crystal; functional; remark; singlet–triplet gap (ET − ES) [kJ mol⁻¹]
gaseous Rh(SiHCl2)Cl2; r²SCAN-D4//ωB97X-D3(BJ); a ground state's spin is unsure; -14.9
gaseous RuO(HCOO)F3; ωB97M-V//ωB97X-D3(BJ); -; 36.7